| Formula | Symmetry | Case | Theory | Remark | Result |
|---|---|---|---|---|---|
| Ba3Mg2In7 | C2/m | neutral point defect Vac_Mg, 36-atom cell | vdW-DF | - | average DOS within approximately ±0.4 eV of the Fermi level 0.480 states/eV per atom |
| Ag2SiTe3 | P2_1/c | neutral point defect Si_i, 24-atom cell | PBEsol+D3(BJ) | - | calculated HOMO-LUMO gap 0.085 eV |
| Ga5PAs2Sb2 | I-4m2 | - | r2SCAN meta-GGA | - | calculated E_g (direct) 0.479 eV |
| zinc telluride (ZnTe) | Pmmn | point defect In_Zn (site 1 of 2), 1 in 12 | DFT (PBEsol) | doubtful | total magnetization of the cell 0.219 μ_B; maximum site-projected spin moment 0.041 μ_B |
| Pd6Sn2P | P31m | - | r2SCAN meta-GGA | - | average DOS within approximately ±0.4 eV of the Fermi level 0.271 states/eV per atom |
| BiSF | - | point defect O_S in a sheet, 8.33% O | DFT (PBEsol) | - | calculated widest DOS gap near the Fermi level E_F 1.964 eV; calculated HOMO-LUMO gap 1.964 eV |
| La6Sc3Pd2Ir10Sb9 | C2 | middle pair | HSE06 hybrid DFT | - | average DOS within approximately ±0.4 eV of the Fermi level 0.462 states/eV per atom |
| (110) HfIrSn surface | F-43m | 8.9 Å film | r2SCAN meta-GGA | - | surface formation energy 1.69 J/m^2 |
| C40 niobium disilicide | P6_422 | - | DFT (PBEsol) | - | average DOS within approximately ±0.4 eV of the Fermi level 0.329 states/eV per atom |
| La2AgSi | - | (010) film, about 9 Å thick (on the ordered crystal's own axes), with Cu for the outermost Ag | HISS+SOC | - | E_vac − E_F 2.76 eV |
| (010) TlHClBr surface | Cm | 12.5 Å film | optB88-vdW | doubtful: it includes the strain energy of another functional's geometry | surface formation energy 0.15 J/m^2 |
| Sc2ZrPd | P4/mmm | neutral point defect Pd_Zr, 32-atom cell, from the pure elements | DFT (PBEsol) | - | E_form -1.07 eV |
| Pb2SnBr6 | R-3m | neutral point defect Pb_Br (site 2 of 3), 36-atom cell | DD-RSH-CAM | doubtful | calculated widest DOS gap near the Fermi level E_F 1.500 eV |
| Mg4Sc3TiRh4Pt4 | P-42m | - | HSE06 hybrid DFT | doubtful: the cell and its end members may not have kept one structure | enthalpy of mixing ΔH_mix from the P-42m end members MgScRhPt and MgTiRhPt -3.772 meV atom⁻¹ |
| (11-20) MgLaPdAg surface | R3m | 9.3 Å film | r2SCAN meta-GGA | - | E_vac − E_F 3.48 eV |
| GaAlSe3 | - | neutral point defect Vac_Se (next to 2 Al and 1 Ga) in a sheet, 60-atom cell | DFT (PBEsol) | doubtful | IP 5.69 eV |